Task: estimate the DFT (r2SCAN) result for CaAgF₄ [No. 88].
Answer: largest local spin moment inside an integration sphere 0.56 μB

Q: What does DFT (r2SCAN) give for Gd₂HfS₅ [No. 62]?
A: The largest local spin moment inside an integration sphere is 6.99 μB and the ΔE (lowest non-altermagnetic order minus lowest altermagnetic order) is -1.4 meV per magnetic atom.

Task: estimate the r2SCAN+U result for LiNiPdF6 [P42nm].
Answer: largest local spin moment inside an integration sphere 1.72 μB and ΔE (lowest non-altermagnetic order minus lowest altermagnetic order) -2.6 meV per magnetic atom

Q: What does DFT (r2SCAN) give for Na3Cr2TiS6 [C2/m]?
A: The largest local spin moment inside an integration sphere is 2.75 μB.